tetragonal TiPdGe in P4/nmm
functional: PET-OMat-S (machine-learned potential)
enthalpy of formation: -0.45 eV/atom

tetragonal Sr$_{2}$TiSnO$_{6}$ in P4/mmm
functional: SevenNet-0 (machine-learned potential)
enthalpy of formation: -2.70 eV/atom

cubic HgZn$_{2}$In in F-43m
functional: LDA
enthalpy of formation: 0.19 eV/atom

cubic TiMoCo$_{4}$ in F-43m
functional: GGA-PBE
remark: doubtful: it includes the strain energy of another functional's geometry
enthalpy of formation: -0.06 eV/atom